Simulation summary

Task: estimate the BEEF-vdW on rescaled rev-vdW-DF2 geometries result for B/Pt(111) (2.1 B atoms/nm², most stable site) (remark: the same calculation in rev-vdW-DF2 missed its lab check on pure metals).
Answer: E_ads(B) vs. BH₃(g) − 3/2 H₂(g) (exothermic if < 0) -1.36 eV

Q: What does rev-vdW-DF2 give for Cp adsorbed on Ni-terminated δ-Ni2Si(100) (axes b < a < c)?
A: The net Bader charge of the adsorbate is -0.31 e, the ΔWF on adsorption, 1.05 nm² per adsorbate is -0.66 eV and the highest-frequency harmonic mode of the adsorbate is 3108 1/cm.

Task: estimate the rev-vdW-DF2 result for an ordered monolayer of the thiol C8H18S (R-SH → RS* + H*, R = octyl, H* on a surface anion) on bare wurtzite ZnO(10-10) (2.98 molecules per nm², 1 per cell) (remark: this kind of calculation missed its lab check; such tilts were far too large).
Answer: polar angle of the tail axis measured from the substrate normal 60 °

Q: What does DFT-r2SCAN give for a peroxide defect formed by hole self-trapping (charge state +2) in amorphous In-Ga-Zn-O (In:Ga:Zn = 3:1:2) (on atoms within a few Å of an O site at the top of the valence band, originally bonded to Zn at 1.96 Å, In at 2.05 Å, In at 2.07 Å, Fermi level at the conduction band minimum, against the perfect film) (remark: a learned potential made the glass; not checked against measurements, and a related check on crystals missed; one site in one model; the holes would rather be in the valence band)?
A: The formation energy at charge +2 is 2.36 eV.

Q: What does ωB97X-D3(BJ) give for the product complex of the gas-phase protolysis Mo(CH2CHCH2)Cp(CO)2 + HCl → Mo(CH2CHCH2)Cl(CO)2 + CpH (singlet)?
A: The r(H–C) for the bond made in the reaction is 1.10 Å and the MBO(H–C) for the bond formed during the reaction is 0.94.

Task: estimate the r²SCAN on HSE06 geometries result for C on Si's site next to interstitial Co in diamond cubic Si in Fd-3m (charge 0, spin 1/2, about C2v symmetry, nucleus: Co with 9 Si at 2.34 to 2.66 Å, part of the defect and with the most spin).
Answer: local spin population from Voronoi analysis 0.996 electrons

Q: What does transition-state theory on r²SCAN+rVV10 give for the reaction O-H* + Ru(EtCp)(NC4H4) → O-Ru(NC4H4)* + EtCpH (Ru(EtCp)(NC4H4) = (ethylcyclopentadienyl)(pyrrolyl)ruthenium) on amorphous TiO2 with 4.1 OH per nm² (1.46 nm² cell, gas at 10 Pa) (remark: this method missed its lab check on sticking probabilities; one patch of a glass that a learned potential made; the saddle may be that of another motion; with estimated vibrations)?
A: The log10(ν / s⁻¹) of the reaction out of the adsorbed state at 250 °C is 13.2 and the log10 of the first-order rate constant for reaction of the adsorbed species, in s⁻¹, at 250 °C is -5.8.

Task: estimate the DFT-r2SCAN result for the 82° (2 -1 -3)/(-3 1 -16) asymmetric grain boundary in Os₂Al₃-type Ru₂Al₃.
Answer: radius of the largest empty sphere, measured to the nearest nucleus 2.11 Å